Simulation summary

compound & symmetry & theory & shear modulus μ [GPa] & Young's modulus (Y) [GPa] \\
\hline
Na4Ni3Sb2O10 & C2/m & r2SCAN+U & 63 & 156 \\
LiGaGe-type ZnLiSb & - & r²SCAN & 32 & 78 \\
GaZr3O & Cmcm & r²SCAN & 78 & 199 \\
Na3HgF7 & Cm & r²SCAN & 17 & 45 \\
CuPt-ordered Ga0.5Al0.5As & - & r2SCAN+rVV10 & 46 & 115 \\
SnS2 & R-3m & r2SCAN+rVV10 & 23 & 57 \\
inverse spinel SnZn2O4 & Imma & r2SCAN+rVV10 & 65 & 173 \\
AlCdHgAgS4 & I-4 & r2SCAN+rVV10 & 17 & 46 \\